Simulation summary

Q: What does r²SCAN with half a core hole give for the O atom (of those within 4 Å) whose 1s level changes most at an O vacancy (charge 0) in In-Ga-O in the amorphous phase (In:Ga at. ratio 2:1) (remark: such values missed their lab check; a learned potential made the glass; some sites may ionize in a larger cell; some sites aren't minima in HSE06; some sites include a lasting rearrangement of the glass)?
A: The scatter (1σ) of the centroid of the O K-edge absorption (over 29 sites) is 0.39 eV, the centroid of the O K-edge absorption (over 528 to 548 eV, with 1 eV broadening, calibrated to ZnO's measured peak, mean over the 4 sites where it's bonded to 2 In and 1 Ga) is 538.61 eV, the centroid of the O K-edge absorption (over 528 to 548 eV, with 1 eV broadening, calibrated to ZnO's measured peak, mean over the 6 sites where it's bonded to 2 In and 2 Ga) is 538.80 eV, the centroid of the O K-edge absorption (over 528 to 548 eV, with 1 eV broadening, calibrated to ZnO's measured peak, mean over the 8 sites where it's bonded to 3 In and 1 Ga) is 538.42 eV, the centroid of the O K-edge absorption (over 528 to 548 eV, with 1 eV broadening, calibrated to ZnO's measured peak, mean over the 3 sites where it's bonded to 4 In) is 537.86 eV and the centroid of the O K-edge absorption (over 528 to 548 eV, with 1 eV broadening, calibrated to ZnO's measured peak, mean over the 5 sites where it's bonded to 1 In and 2 Ga) is 538.96 eV.

Q: What does LAK with a full core hole on r²SCAN geometries give for the O atom (of those within 4 Å) whose 1s level changes most at an O vacancy (charge 0) in Ga-Zn-O in the amorphous phase (Ga:Zn at. ratio 1:1) (remark: such values missed their lab check; a learned potential made the glass; some sites include a lasting rearrangement of the glass)?
A: The scatter (1σ) of the centroid of the O K-edge absorption (over 32 sites) is 0.19 eV, the centroid of the O K-edge absorption (over 528 to 548 eV, with 1 eV broadening, calibrated to ZnO's measured peak, mean over the 10 sites where it's bonded to 2 Ga and 1 Zn) is 538.62 eV, the centroid of the O K-edge absorption (over 528 to 548 eV, with 1 eV broadening, calibrated to ZnO's measured peak, mean over the 6 sites where it's bonded to 2 Ga and 2 Zn) is 538.82 eV, the centroid of the O K-edge absorption (over 528 to 548 eV, with 1 eV broadening, calibrated to ZnO's measured peak, mean over the 4 sites where it's bonded to 3 Ga) is 538.76 eV, the centroid of the O K-edge absorption (over 528 to 548 eV, with 1 eV broadening, calibrated to ZnO's measured peak, mean over the 6 sites where it's bonded to 1 Ga and 2 Zn) is 538.65 eV and the centroid of the O K-edge absorption (over 528 to 548 eV, with 1 eV broadening, calibrated to ZnO's measured peak, mean over the 5 sites where it's bonded to 1 Ga and 3 Zn) is 538.57 eV.